Simulation summary

## La2Ga2Si [Cmcm]
r²SCAN results
stiffness matrix element C44: 48.4 GPa
stiffness matrix element C55: 67.7 GPa
stiffness matrix element C66: 45.6 GPa

## Bi₄Se₃S₃ [No. 26]
r²SCAN+rVV10 results
stiffness matrix element C44: 23.7 GPa
stiffness matrix element C55: 5.4 GPa
stiffness matrix element C66: 33.2 GPa

## Y₂Zr₂O₇ (yttrium zirconate) [No. 12]
r²SCAN results
stiffness matrix element C46: 20.3 GPa

## GdIr₂B₂ [No. 70]
r²SCAN results
stiffness matrix element C44: 52.7 GPa
stiffness matrix element C55: 102 GPa
stiffness matrix element C66: 65.6 GPa

## KHgAs [No. 194]
r²SCAN+rVV10 results
stiffness matrix element C11: 93.1 GPa
stiffness matrix element C12: 40.1 GPa
stiffness matrix element C13: 11.7 GPa
stiffness matrix element C33: 30.0 GPa
stiffness matrix element C44: 14.7 GPa

## AuSnP2 [C2/m]
r²SCAN results
stiffness matrix element C46: 0.8 GPa

## CaPtGeO₆ [No. 163]
r²SCAN results
stiffness matrix element C11: 258 GPa
stiffness matrix element C12: 120 GPa
stiffness matrix element C13: 71.8 GPa
stiffness matrix element C33: 121 GPa
stiffness matrix element C44: 51.1 GPa
stiffness matrix element C15: 14.7 GPa

## CaScMgPt₂ [No. 119]
r²SCAN results
stiffness matrix element C11: 108 GPa
stiffness matrix element C12: 65.2 GPa
stiffness matrix element C13: 73.2 GPa
stiffness matrix element C33: 163 GPa
stiffness matrix element C44: 20.3 GPa
stiffness matrix element C66: 45.7 GPa

## Ca2Au3Al5 [Cmc21]
r²SCAN results
stiffness matrix element C11: 167 GPa
stiffness matrix element C12: 58.6 GPa
stiffness matrix element C13: 61.1 GPa
stiffness matrix element C22: 152 GPa
stiffness matrix element C23: 53.4 GPa
stiffness matrix element C33: 123 GPa

## Ca3YPd4 [P4/mmm]
r²SCAN results
stiffness matrix element C11: 106 GPa
stiffness matrix element C12: 49.7 GPa
stiffness matrix element C13: 43.2 GPa
stiffness matrix element C33: 99.8 GPa
stiffness matrix element C44: 26.4 GPa
stiffness matrix element C66: 29.0 GPa

## Lu₆Cu₂₃ [No. 225]
r²SCAN results
stiffness matrix element C11: 154 GPa
stiffness matrix element C12: 99.3 GPa
stiffness matrix element C44: 57.3 GPa

## Mg3Ni2Si4 [C2/m]
r²SCAN results
stiffness matrix element C44: 37.3 GPa
stiffness matrix element C55: 37.5 GPa
stiffness matrix element C66: 49.1 GPa
stiffness matrix element C15: -11.4 GPa
stiffness matrix element C25: -3.8 GPa
stiffness matrix element C35: -17.7 GPa

## La2Rh2Au3 [C2/m]
r²SCAN results
stiffness matrix element C44: 35.1 GPa
stiffness matrix element C55: 38.4 GPa
stiffness matrix element C66: 32.4 GPa
stiffness matrix element C15: -3.0 GPa
stiffness matrix element C25: 10.8 GPa
stiffness matrix element C35: -7.3 GPa

## LaY₃N₄ [No. 13]
r²SCAN results
stiffness matrix element C44: 101 GPa
stiffness matrix element C55: 106 GPa
stiffness matrix element C66: 107 GPa
stiffness matrix element C15: 2.5 GPa
stiffness matrix element C25: -3.6 GPa
stiffness matrix element C35: 0.5 GPa

## Ba₃Mg₄Ge₄ [No. 71]
r²SCAN results
stiffness matrix element C11: 84.2 GPa
stiffness matrix element C12: 30.3 GPa
stiffness matrix element C13: 22.3 GPa
stiffness matrix element C22: 78.5 GPa
stiffness matrix element C23: 12.1 GPa
stiffness matrix element C33: 103 GPa

## BaTi₃(BO₃)₄ [No. 5]
r²SCAN+U results
stiffness matrix element C11: 204 GPa
stiffness matrix element C12: 151 GPa
stiffness matrix element C13: 112 GPa
stiffness matrix element C22: 307 GPa
stiffness matrix element C23: 92.5 GPa
stiffness matrix element C33: 246 GPa

## Sr₄GaRuO₈ [No. 65]
r²SCAN results
stiffness matrix element C44: 67.6 GPa
stiffness matrix element C55: 78.9 GPa
stiffness matrix element C66: 68.2 GPa

## C₁₃H₁₈BrNO₂ [No. 2]
r²SCAN+rVV10 results
stiffness matrix element C45: 3.1 GPa
stiffness matrix element C46: -0.6 GPa
stiffness matrix element C56: 0.1 GPa

## Sb₄(P₂Se₆)₃ [No. 14]
r²SCAN+rVV10 results
stiffness matrix element C11: 47.3 GPa
stiffness matrix element C12: 20.2 GPa
stiffness matrix element C13: 14.6 GPa
stiffness matrix element C22: 39.4 GPa
stiffness matrix element C23: 10.5 GPa
stiffness matrix element C33: 31.4 GPa

## MgMnRh4Ga2 [P4/mmm]
r²SCAN results
stiffness matrix element C11: 320 GPa
stiffness matrix element C12: 101 GPa
stiffness matrix element C13: 138 GPa
stiffness matrix element C33: 279 GPa
stiffness matrix element C44: 111 GPa
stiffness matrix element C66: 72.1 GPa

## V₂(SO₄)₃ (vanadium(III) sulfate) [No. 15]
r²SCAN+U results
stiffness matrix element C44: 67.4 GPa
stiffness matrix element C55: 65.6 GPa
stiffness matrix element C66: 37.4 GPa
stiffness matrix element C15: 4.0 GPa
stiffness matrix element C25: 3.3 GPa
stiffness matrix element C35: -4.0 GPa

## Y₂Ir₂In₃ [No. 12]
r²SCAN results
stiffness matrix element C11: 141 GPa
stiffness matrix element C12: 85.8 GPa
stiffness matrix element C13: 71.3 GPa
stiffness matrix element C22: 168 GPa
stiffness matrix element C23: 94.0 GPa
stiffness matrix element C33: 157 GPa

## BaMg₄Au₂ [No. 136]
r²SCAN results
stiffness matrix element C11: 69.6 GPa
stiffness matrix element C12: 35.0 GPa
stiffness matrix element C13: 42.6 GPa
stiffness matrix element C33: 74.8 GPa
stiffness matrix element C44: 33.7 GPa
stiffness matrix element C66: 21.3 GPa

## CrSi2-type niobium digermanide
r²SCAN results
stiffness matrix element C11: 288 GPa
stiffness matrix element C12: 70.1 GPa
stiffness matrix element C13: 73.9 GPa
stiffness matrix element C33: 396 GPa
stiffness matrix element C44: 112 GPa

## Y₂HfAl₉ [No. 123]
r²SCAN results
stiffness matrix element C11: 186 GPa
stiffness matrix element C12: 42.7 GPa
stiffness matrix element C13: 44.0 GPa
stiffness matrix element C33: 184 GPa
stiffness matrix element C44: 71.5 GPa
stiffness matrix element C66: 69.3 GPa

## Ti₈Al₄CO₃ [No. 164]
r²SCAN results
stiffness matrix element C11: 289 GPa
stiffness matrix element C12: 71.2 GPa
stiffness matrix element C13: 108 GPa
stiffness matrix element C33: 289 GPa
stiffness matrix element C44: 109 GPa
stiffness matrix element C14: 7.6 GPa

## La₄SnGe [No. 11]
r²SCAN results
stiffness matrix element C46: -0.9 GPa

## B1 lithium hydride
r²SCAN results
stiffness matrix element C11: 83.6 GPa
stiffness matrix element C12: 12.6 GPa
stiffness matrix element C44: 51.7 GPa
experiment: C11 = 67.2 GPa (298 K, adiabatic, 7Li isotope), C12 = 15 GPa (single crystal, 298 K, natural Li isotopes, adiabatic), C44 = 46.04 GPa (single crystal, 298 K, natural Li isotopes, adiabatic)

## BaPdWO₆ [No. 149]
r²SCAN results
stiffness matrix element C11: 186 GPa
stiffness matrix element C12: 98.6 GPa
stiffness matrix element C13: 61.8 GPa
stiffness matrix element C33: 107 GPa
stiffness matrix element C44: 33.6 GPa
stiffness matrix element C15: -14.2 GPa

## L10 PtHg
r²SCAN results
stiffness matrix element C11: 230 GPa
stiffness matrix element C12: 117 GPa
stiffness matrix element C13: 143 GPa
stiffness matrix element C33: 207 GPa
stiffness matrix element C44: 37.9 GPa
stiffness matrix element C66: 25.0 GPa

## C₂₆H₃₄Ag₂N₁₀O₆ [No. 2]
r²SCAN+rVV10 results
stiffness matrix element C44: 4.0 GPa
stiffness matrix element C55: 5.8 GPa
stiffness matrix element C66: 10.3 GPa
stiffness matrix element C14: 0.4 GPa
stiffness matrix element C15: -10.7 GPa
stiffness matrix element C16: -1.9 GPa

## ScNbNi6 [Pmm2]
r²SCAN results
stiffness matrix element C44: 69.6 GPa
stiffness matrix element C55: 72.6 GPa
stiffness matrix element C66: 70.0 GPa